With B3LYP-D4/C-PCM with 12 explicit outer waters, we obtain for aqueous [Sr(NO3)(OH)(H2O)6] (tricapped trigonal prismatic, singlet, ligand bound by 2 O; ligand, in any protonation state: nitrate) a mean bond length from Sr to the ligand's O of 2.697 Å, a mean bond length from Sr to water of 2.640 Å, a mean bond length from Sr to hydroxide of 3.164 Å, a number of hydrogen bonds donated to the outer waters of 8 and a number of hydrogen bonds accepted from the outer waters of 6.